crystal & space group & system & theory & remark & principal ²⁷Al hyperfine value (smallest in size) [MHz] & principal ²⁷Al hyperfine value (middle in size) [MHz] & principal ²⁷Al hyperfine value (largest in size) [MHz] \\
\hline
wurtzite AlN & P63mc & Os on Al's site, charge +2, spin 1/2, about Cs symmetry, nucleus: Al with 4 N at 1.85 to 1.97 Å, 3.15 Å from the atom with the most spin, mean of 2 alike & HSE06 & the isotropic part lacks core polarization & 10.4 & 10.8 & 17.2 \\